Simulation summary

When trigonal Hf2N2S (P-3m1) is calculated with SevenNet-0 (machine-learned potential), the elastic constant C44 is 45.19 GPa, the Poisson's ratio (Hill average) is 0.361, the longitudinal speed of sound in a polycrystal is 4.831 km/s, the transverse speed of sound in a polycrystal is 2.252 km/s and the elastic Debye temperature is 310.7 K.